Calculations on P substituting for Te in In3SbTe2 (P-3m1) (1 in 8) with MS-B86bl yield a density of states within about 0.4 eV of the Fermi level of 0.347 states/eV per atom. Calculations on In substituting for Zr in WZrSe3Te (P-3m1) (16.7% In) with SCAN yield a density of states within about 0.4 eV of the Fermi level of 0.241 states/eV per atom. Calculations on a neutral Mo self-interstitial in WTiMo2S8 (Pmm2) (24-atom cell) with HSE06+D3(BJ) (remark: doubtful: the cells may differ in a second way, such as a distortion that only some of them made, so their differences needn't come from the stated change) yield a density of states within about 0.4 eV of the Fermi level of 0.174 states/eV per atom. With DFT-r2SCAN, we obtain for a Sc dopant on a Zr site in Mg2ZrPt3 (P4/mmm) (1 in 4) a density of states within about 0.4 eV of the Fermi level of 0.449 states/eV per atom. With DFT-r2SCAN, we obtain for a Na dopant on a Ca site (next to 8 In, 3 Pt and 2 Sn) in Ca2Pt2In3Sn (Cm) (1 in 8) a density of states within about 0.4 eV of the Fermi level of 0.349 states/eV per atom. With mBEEF, we obtain for Hf2Ta3V2C7 (R3m) a density of states within about 0.4 eV of the Fermi level of 0.345 states/eV per atom. Calculations on a Nb dopant on a Ru site in BaSrRu2O6 (I-42m) (1 in 6) with DFT-r2SCAN yield a density of states within about 0.4 eV of the Fermi level of 0.276 states/eV per atom, a spin polarisation near the Fermi level of -78.84 %, a net spin moment of the cell of 9.001 μB and a largest spin moment on one atom of 1.170 μB. Calculations on Ca12Ag11PdAl18 (Cm) with DFT-r2SCAN yield a density of states within about 0.4 eV of the Fermi level of 0.447 states/eV per atom. With r2SCAN+rVV10, we obtain for Ba5Bi2P (P-1) a density of states within about 0.4 eV of the Fermi level of 0.567 states/eV per atom. Calculations on Ta2Si (I4/mcm) with optB88-vdW yield a density of states within about 0.4 eV of the Fermi level of 0.598 states/eV per atom. Calculations on a neutral missing Nb atom (site 2 of 2) in Ti4Nb3Pd (Pmmm) (32-atom cell) with r2SCAN+D3(BJ) yield a density of states within about 0.4 eV of the Fermi level of 1.265 states/eV per atom. Calculations on a neutral Hf-on-Nb antisite (site 2 of 3) in HfNb6AlC4 (P-6m2) (48-atom cell) with r2SCAN-L yield a density of states within about 0.4 eV of the Fermi level of 0.460 states/eV per atom. Calculations on neutral Ni on the As site in SrNi4SbAs2 (P4/mmm) (32-atom cell) with DFT-PBEsol yield a density of states within about 0.4 eV of the Fermi level of 0.777 states/eV per atom. With rMS-RPBEl, we obtain for a Bi dopant on a Nb site in 1T-niobium ditelluride (11.1% Bi) (remark: doubtful: the cells may differ in a second way, such as a distortion that only some of them made, so their differences needn't come from the stated change) a density of states within about 0.4 eV of the Fermi level of 0.497 states/eV per atom. With DFT-r2SCAN, we obtain for neutral Bi on the Pd site in Ba5Pd2Bi (Fmmm) (32-atom cell) a density of states within about 0.4 eV of the Fermi level of 0.744 states/eV per atom. With DFT-PBEsol, we obtain for a Pb dopant on an Al site in Cu9GaAl2 (P4/mmm) (1 in 8) a density of states within about 0.4 eV of the Fermi level of 0.291 states/eV per atom. With BEEF-vdW, we obtain for Au substituting for Pd in Ti2PtPd (Cmmm) (1 in 8) a density of states within about 0.4 eV of the Fermi level of 1.133 states/eV per atom. Calculations on a neutral missing Ta atom in K3TiTa2O9 (P-3m1) (30-atom cell) with DFT-HSE06 (remark: doubtful: the cell, or its vacuum, may be too small for this result) yield a density of states within about 0.4 eV of the Fermi level of 0.260 states/eV per atom. With HISS, we obtain for a neutral missing Pt atom (site 2 of 4) in Hf2Pt9Bi (P4/mmm) (24-atom cell) a density of states within about 0.4 eV of the Fermi level of 0.279 states/eV per atom. Calculations on an Al dopant on a Pt site in Mg4PtSi2 (R-3m) (1 in 4) with DFT-HSE06 yield a density of states within about 0.4 eV of the Fermi level of 0.239 states/eV per atom. With r2SCAN+rVV10, we obtain for neutral Au on the Nb site (site 3 of 6) in Nb13Au3 (Pmmm) (32-atom cell) a density of states within about 0.4 eV of the Fermi level of 0.948 states/eV per atom. With DFT-PBEsol, we obtain for Cd substituting for Au in AuCr4GaS8 (F-43m) (1 in 4) (remark: not the ground state) a density of states within about 0.4 eV of the Fermi level of 0.123 states/eV per atom, a net spin moment of the cell of 47 μB and a largest spin moment on one atom of 2.708 μB. Calculations on Sn substituting for Ga in Zr3Ru4Ga (R-3m) (1 in 4) with r2SCAN+SOC yield a density of states within about 0.4 eV of the Fermi level of 0.356 states/eV per atom. Calculations on Sc3MoN4 (P2/c) with HSE12 yield a density of states within about 0.4 eV of the Fermi level of 0.106 states/eV per atom.